With DFT-r2SCAN, we obtain for an O atom (neighbours Ga at 1.81 Å (which has 4 O), Zn at 1.98 Å (4 O), Ga at 2.04 Å (5 O); 2.53 Å from the defect) at interstitial H (charge -1; as H on metal; nearest metals Zn at 1.7 Å, Zn at 1.7 Å, Zn at 2.4 Å, Zn at 3.1 Å and In at 3.1 Å) in a-InGaZnO (In:Ga:Zn = 1:3:2) (remark: not checked against measurements; a learned potential made the glass; usually not the lowest form at this charge; without the cell's charged background, about 0.2 eV higher per unit of positive charge; with the core hole its sign may differ) an O 1s binding energy shift without final-state effects, relative to the O average in the defect-free film of -0.06 eV and an initial-state contribution to the O 1s binding energy shift, referenced to the same atom with no defect present of -0.34 eV. With DFT-r2SCAN, we obtain for an O atom (of a hydroxyl; neighbours In at 2.21 Å (which has 6 O), In at 2.33 Å (6 O), In at 2.44 Å (5 O); H at 1.005 Å; 1.01 Å from the defect) at interstitial H (charge +1; as a hydroxyl; nearest metals In at 2.5 Å, In at 2.6 Å, In at 2.7 Å, In at 2.7 Å and In at 3.0 Å) in a-InGaZnO (In:Ga:Zn = 5:1:3) (remark: not checked against measurements; a learned potential made the glass; without the cell's charged background, about 0.2 eV higher per unit of positive charge; with the core hole its sign may differ) an O 1s binding energy shift without final-state effects, relative to the O average in the defect-free film of 1.21 eV and an initial-state contribution to the O 1s binding energy shift, referenced to the same atom with no defect present of 0.91 eV.